Computed values

Zr2PtPd (Cmmm) / r²SCAN+rVV10 / ΔHf: -0.81 eV/atom
Ti2TaC2 (C2/c) / MACE-MPA-0 (machine-learned potential) / ΔHf: -0.76 eV/atom
CsGaSe2 (C2/c) / DFT (LDA) / ΔHf: -0.97 eV/atom
ordered CuS0.5Te0.5 (#115) / DFT-r2SCAN / ΔHf: -0.20 eV/atom
HfSiP2 (#6) / DFT-PBEsol / ΔHf: -0.80 eV/atom
ordered Sr0.75Ca0.25RuP (#107) / r²SCAN+SOC (remark: doubtful: it includes the strain energy of another functional's geometry) / ΔHf: -0.95 eV/atom
AgAuAl2S4 (#82) / DFT-HSE06 / ΔHf: -0.81 eV/atom
Mo4ZnInC2 (P-6m2) / r²SCAN+rVV10 / ΔHf: -0.04 eV/atom
ScAlN2 (C2/m) / PET-OMat-S (machine-learned potential) / ΔHf: -1.51 eV/atom
Nb3Ni2 (#139) / DFT-r2SCAN / ΔHf: -0.10 eV/atom
Ag2AlBS4 (#82) / LAK (remark: doubtful: it includes the strain energy of another functional's geometry) / ΔHf: -0.68 eV/atom
Sb2Al2N3P (#156) / r²SCAN+SOC / ΔHf: -0.35 eV/atom
Rh3PtGa2 (#10) / SevenNet-l3i5 (machine-learned potential) / ΔHf: -0.47 eV/atom
Na2LiN9 (C2/m) / SevenNet-l3i5 (machine-learned potential) / ΔHf: -0.17 eV/atom
Fe3Ge (#223) / PET-OMat-S (machine-learned potential) / ΔHf: -0.09 eV/atom
InBiSe2 (#160) / DFT-r2SCAN / ΔHf: -0.41 eV/atom
Fe2PtPd (P4/mmm) / DFT-HSE06 / ΔHf: -0.45 eV/atom
Co7Ge (#225) / DFT-r2SCAN / ΔHf: 0.01 eV/atom
ZrNi4Sn (#216) / BEEF-vdW / ΔHf: -0.37 eV/atom
MgLaAl2 (#123) / DFT-r2SCAN / ΔHf: -0.25 eV/atom
Ti2AgB2 (#65) / TM (remark: doubtful: it includes the strain energy of another functional's geometry) / ΔHf: -0.63 eV/atom
Al2ZrN2 (#166) / optB88-vdW / ΔHf: -1.23 eV/atom
Al2B4As3Sb3 (#156) / DFT-r2SCAN / ΔHf: 0.03 eV/atom
BP (P63/mmc) / DFT-r2SCAN / ΔHf: 0.86 eV/atom; vs experiment: BP (cubic, F-43m): formation enthalpy -29 kcal/mol (295 K, from violet phosphorus)
Zr6Ta3IrRh2 (#65) / DFT-HSE06 / ΔHf: -0.47 eV/atom
AlInO2Cl2 (Pmm2) / DFT (LDA) / ΔHf: -2.15 eV/atom
Pt2AuCu3 (#123) / optPBE-vdW / ΔHf: -0.11 eV/atom
LiInSb (#164) / PBEsol+D3(BJ) / ΔHf: -0.26 eV/atom
Al2SnO5 (#63) / DFT (LDA) (remark: doubtful: it includes the strain energy of another functional's geometry) / ΔHf: -2.71 eV/atom
Hf3TiCN3 (#221) / DFT-r2SCAN / ΔHf: -1.72 eV/atom
NaRhS2 (#164) / DFT-r2SCAN / ΔHf: -0.95 eV/atom
NaInSeTe (I212121) / rev-vdW-DF2 (remark: doubtful: it includes the strain energy of another functional's geometry) / ΔHf: -0.64 eV/atom